{"formula": "(10-10)-oriented Ru1 Zn2 Zr3 surface", "sg": "P-3m1", "case": "film 15.9 angstroms in thickness", "xc": "LDA", "remark": "doubtful: it includes the strain energy of another functional's geometry", "specific surface energy [J/m^2]": 1.95}
{"formula": "ordered In0.5Al0.5N", "sg": "Cm", "case": "substitutional boron impurity at the aluminum site (B_Al) (site 2 of 3), substitution level 1/8", "xc": "GW (G0W0@HSE06)", "calculated widest DOS gap near the Fermi level EF [eV]": 2.726, "calculated energy of the lowest unoccupied state relative to the highest occupied state [eV]": 2.726, "experiment": "In0.5Al0.5N (alloy, wurtzite, P63mc): optical gap 2.56 eV (film, sputtered on sapphire, degenerate n-type 10^20-10^21 cm-3, Burstein-Moss shifted)"}
{"formula": "As3 Ga1 In3 Sb1", "sg": "Pmm2", "case": "neutral arsenic on the antimony site (As_Sb), 32-atom simulation cell, with respect to the elemental phases", "xc": "LAK", "remark": "doubtful: it includes the strain energy of another functional's geometry", "ΔEf [eV]": -0.67}
{"formula": "Hf1 Ti4 W1", "sg": "Cmmm", "xc": "PBEsol", "calculated Eg [eV]": 0.00}
{"formula": "CoSe2", "sg": "P-3m1", "case": "sheet, 2 layers", "xc": "PBEsol+DMFT", "highest long-lived on-site d-electron moment in the paramagnetic (PM) phase [Bohr magnetons]": 0.146, "maximum short-time (τ = 0) d-shell moment [Bohr magnetons]": 1.362, "QP mass enhancement": 1.212}
{"formula": "Al4 Co2 Rh1", "sg": "R-3m", "case": "neutral vacant rhodium site (Va_Rh), 28-atom simulation cell, with respect to the elemental phases", "xc": "BEEF-vdW", "remark": "doubtful: it includes the strain energy of another functional's geometry", "ΔEf [eV]": 2.47}
{"formula": "NbMnRu2", "sg": "P4/mmm", "case": "neutral Ru-on-Nb antisite, 32-atom cell", "xc": "TASK", "electronic DOS in a window of about ±0.4 eV centered on the Fermi energy [states/eV per atom]": 0.618, "near-EF spin polarization [%]": 52.78, "cell spin magnetic moment [Bohr magnetons]": 35.97, "maximum site-projected spin moment [Bohr magnetons]": 4.002}
{"formula": "Ge3 N1 Zr5", "sg": "P6_3/mcm", "case": "substitutional phosphorus impurity at the nitrogen site (P_N), substitution level 1/4", "xc": "r2SCAN+SOC", "electronic DOS in a window of about ±0.4 eV centered on the Fermi energy [states/eV per atom]": 0.427}
{"formula": "Cd2Zn2Hg2S5Te", "sg": "P1", "xc": "GLLB-SC", "calculated Eg [eV]": 1.51}
{"formula": "Ga2 N1 Y4", "case": "(001) slab, ca. 15 Å thick, in the ordered crystal's own setting", "xc": "r2SCAN", "calculated Eg [eV]": 0.00}
{"formula": "YWN3", "sg": "C2/c", "case": "(001) surface, 8.7 Å film", "xc": "TM", "valence band maximum below the vacuum level [eV]": 5.52}
{"formula": "Hf1 Ir1 O6 Sr2", "sg": "C2/m", "case": "neutral strontium self-interstitial (Sr_i), calculated in a cell of 30 atoms", "xc": "PBEsol", "electronic DOS in a window of about ±0.4 eV centered on the Fermi energy [states/eV per atom]": 0.330, "near-EF spin polarization [%]": -5.33, "cell spin magnetic moment [Bohr magnetons]": 0.371, "maximum site-projected spin moment [Bohr magnetons]": 0.093}
{"formula": "Cd1 Cu3 Mg2 Y3", "sg": "Amm2", "xc": "PET-MAD-S 1.6 (machine-learned potential)", "V/N [A^3/atom]": 21.1}
{"formula": "As1 Ba2 Ge2 P3", "sg": "C2", "xc": "MACE-MPA-0 (machine-learned potential)", "vt (polycrystal) [km/s]": 1.914, "ΘD (elastic) [K]": 212.8}
{"formula": "HfSn2S4Se2", "sg": "C2/m", "case": "sheet, 1 layer", "xc": "BEEF-vdW", "hole effective mass (harmonic mean over directions) [m0]": 0.248}
{"formula": "I6 Nb1 V1", "sg": "P-31m", "case": "neutral copper in an interstitial position (Cu_i), calculated in a cell of 24 atoms", "xc": "PBEsol+DMFT", "highest long-lived on-site d-electron moment in the paramagnetic (PM) phase [Bohr magnetons]": 2.852, "maximum short-time (τ = 0) d-shell moment [Bohr magnetons]": 3.039}